Simulation summary

amorphous oxide with a metal composition of In:Ga:Zn = 3:1:1, O atom (neighbours Ga at 1.88 Å (which has 4 O), In at 2.13 Å (5 O), In at 2.20 Å (5 O), In at 2.59 Å (4 O); 2.74 Å from the defect) at an O vacancy (charge 0; the missing O was bonded to 2 In and 1 Zn; nearest metals In at 2.0 Å, Zn at 2.1 Å, In at 2.6 Å, In at 2.7 Å and Ga at 3.4 Å), 1 eV broadening, energy scale calibrated to ZnO's measured peak by r2SCAN with a full core hole (remark: not checked against measurements; a learned potential made the glass; it may ionize in a larger cell) -> X-ray absorption cross-section σ at O K-edge peak 1 of 2 1.08 Mb, σ_peak (O K-edge, 2nd of 2 peaks) 0.67 Mb
am-InGaZnO₄, O atom (neighbours Zn at 1.97 Å (which has 4 O), Ga at 1.99 Å (5 O), In at 2.13 Å (5 O), Zn at 2.16 Å (5 O)), defect-free, quenched sample 2, 1 eV broadening, energy scale calibrated to ZnO's measured peak by r2SCAN with half a core hole (remark: not checked against measurements; a learned potential made the glass) -> X-ray absorption cross-section σ at O K-edge peak 1 of 2 0.79 Mb, σ_peak (O K-edge, 2nd of 2 peaks) 1.22 Mb
a-In-Zn-O (cation ratio In:Zn = 1:3), O atom (neighbours Zn at 1.90 Å (which has 4 O), Zn at 2.04 Å (4 O), In at 2.14 Å (5 O), In at 2.19 Å (6 O)), defect-free, quenched sample 2, 1 eV broadening, energy scale calibrated to ZnO's measured peak by r2SCAN with a full core hole (remark: not checked against measurements; a learned potential made the glass) -> X-ray absorption cross-section σ at O K-edge peak 1 of 3 0.84 Mb, σ_peak (O K-edge, 2nd of 3 peaks) 1.01 Mb, oxygen K-edge X-ray absorption cross section at peak 3 of 3 0.38 Mb
amorphous oxide with a metal composition of In:Ga:Zn = 1:3:2, O atom (neighbours Zn at 1.94 Å (which has 4 O), In at 2.05 Å (6 O), Zn at 2.07 Å (6 O), Zn at 2.14 Å (5 O)), defect-free, quenched sample 2, 1 eV broadening, energy scale calibrated to ZnO's measured peak by r2SCAN with half a core hole (remark: not checked against measurements; a learned potential made the glass) -> X-ray absorption cross-section σ at O K-edge peak 1 of 3 1.18 Mb, σ_peak (O K-edge, 2nd of 3 peaks) 0.93 Mb, oxygen K-edge X-ray absorption cross section at peak 3 of 3 0.40 Mb
am-Ga₂O₃, O atom (neighbours Ga at 1.90 Å (which has 5 O), Ga at 1.93 Å (5 O), Ga at 2.00 Å (5 O)), defect-free, quenched sample 1, 1 eV broadening, energy scale calibrated to ZnO's measured peak by LAK with a full core hole on r2SCAN geometries (remark: not checked against measurements; a learned potential made the glass) -> X-ray absorption cross-section σ at O K-edge peak 1 of 4 1.33 Mb, σ_peak (O K-edge, 2nd of 4 peaks) 0.84 Mb, oxygen K-edge X-ray absorption cross section at peak 3 of 4 0.47 Mb, O K-edge NEXAFS peak height (absolute cross section, 4th of 4 peaks) 0.43 Mb
amorphous In-Ga-Zn oxide (In:Ga:Zn = 3:1:2), O atom (neighbours Ga at 1.87 Å (which has 4 O), Zn at 1.98 Å (4 O), Zn at 1.99 Å (4 O), In at 2.54 Å (4 O); 3.35 Å from the defect) at an O vacancy (charge 0; the missing O was bonded to 2 In and 1 Ga; nearest metals Ga at 1.5 Å, In at 1.8 Å, In at 2.5 Å, Ga at 3.4 Å and Zn at 3.5 Å), 1 eV broadening, energy scale calibrated to ZnO's measured peak by r2SCAN with a full core hole (remark: not checked against measurements; a learned potential made the glass) -> X-ray absorption cross-section σ at O K-edge peak 1 of 2 1.17 Mb, σ_peak (O K-edge, 2nd of 2 peaks) 0.37 Mb
amorphous oxide with a metal composition of In:Ga:Zn = 4:2:3, O atom (neighbours Ga at 1.82 Å (which has 4 O), Ga at 1.83 Å (4 O), In at 2.20 Å (6 O)), defect-free, quenched sample 3, 1 eV broadening, energy scale calibrated to ZnO's measured peak by LAK with a full core hole on r2SCAN geometries (remark: not checked against measurements; a learned potential made the glass) -> X-ray absorption cross-section σ at O K-edge peak 1 of 3 1.13 Mb, σ_peak (O K-edge, 2nd of 3 peaks) 0.80 Mb, oxygen K-edge X-ray absorption cross section at peak 3 of 3 0.40 Mb
amorphous oxide with a metal composition of In:Ga:Zn = 2:2:1, O atom (neighbours Ga at 1.84 Å (which has 4 O), In at 2.11 Å (5 O), In at 2.16 Å (5 O)), defect-free, quenched sample 4, 1 eV broadening, energy scale calibrated to ZnO's measured peak by LAK with a full core hole on r2SCAN geometries (remark: not checked against measurements; a learned potential made the glass) -> X-ray absorption cross-section σ at O K-edge peak 1 of 2 0.89 Mb, σ_peak (O K-edge, 2nd of 2 peaks) 0.89 Mb
amorphous oxide with a metal composition of In:Ga:Zn = 1:1:4, O atom (neighbours Ga at 1.82 Å (which has 4 O), Zn at 1.97 Å (4 O), In at 2.08 Å (6 O)), defect-free, quenched sample 4, 1 eV broadening, energy scale calibrated to ZnO's measured peak by LAK with a full core hole on r2SCAN geometries (remark: not checked against measurements; a learned potential made the glass) -> X-ray absorption cross-section σ at O K-edge peak 1 of 4 0.95 Mb, σ_peak (O K-edge, 2nd of 4 peaks) 0.86 Mb, oxygen K-edge X-ray absorption cross section at peak 3 of 4 0.47 Mb, O K-edge NEXAFS peak height (absolute cross section, 4th of 4 peaks) 0.41 Mb
a-In-Ga-O (cation ratio In:Ga = 1:1), O atom (neighbours In at 2.05 Å (which has 5 O), In at 2.09 Å (6 O), In at 2.09 Å (6 O)), defect-free, quenched sample 2, rearranged to a lower form, 1 eV broadening, energy scale calibrated to ZnO's measured peak by LAK with a full core hole on r2SCAN geometries (remark: not checked against measurements; a learned potential made the glass) -> X-ray absorption cross-section σ at O K-edge peak 1 of 3 0.88 Mb, σ_peak (O K-edge, 2nd of 3 peaks) 0.77 Mb, oxygen K-edge X-ray absorption cross section at peak 3 of 3 0.72 Mb
amorphous In2O3, O atom (neighbours In at 2.11 Å (which has 6 O), In at 2.11 Å (6 O), In at 2.16 Å (6 O), In at 2.35 Å (6 O)), defect-free, quenched sample 4, 1 eV broadening, energy scale calibrated to ZnO's measured peak by r2SCAN with half a core hole (remark: not checked against measurements; a learned potential made the glass) -> X-ray absorption cross-section σ at O K-edge peak 1 of 3 1.19 Mb, σ_peak (O K-edge, 2nd of 3 peaks) 1.11 Mb, oxygen K-edge X-ray absorption cross section at peak 3 of 3 1.13 Mb
amorphous In-Ga oxide (In:Ga = 3:1), O atom (of a hydroxyl; neighbours Ga at 1.93 Å (which has 4 O), In at 2.23 Å (6 O); H at 0.980 Å; 0.98 Å from the defect) at interstitial H (charge +1; as a hydroxyl; nearest metals Ga at 2.5 Å, In at 2.7 Å, Ga at 2.9 Å, Ga at 3.2 Å and In at 3.2 Å), 1 eV broadening, energy scale calibrated to ZnO's measured peak by r2SCAN with a full core hole (remark: not checked against measurements; a learned potential made the glass) -> X-ray absorption cross section at the single peak of the oxygen K edge 1.49 Mb